{"formula": "aqueous-phase [TiO(CH4N2O)(OH)2(H2O)2]", "case": "distorted octahedral, singlet, ligand bound by 1 carbonyl O; ligand, in any protonation state: urea", "xc": "B3LYP-D4/C-PCM with no outer waters", "bond length from Ti to the ligand's carbonyl O [Å]": 2.121, "bond length from Ti to oxo [Å]": 1.671, "shortest bond length from Ti to hydroxide [Å]": 1.897, "longest bond length from Ti to hydroxide [Å]": 1.912, "shortest bond length from Ti to water [Å]": 2.274, "longest bond length from Ti to water [Å]": 2.511}